When the w-indium nitride(11-20) surface (5.3 Å thin film) is calculated with PW91, the conduction band minimum below the vacuum level is 4.8 eV. As measured, InN (P63mc) has an electron affinity of 5.8 eV (approximate value).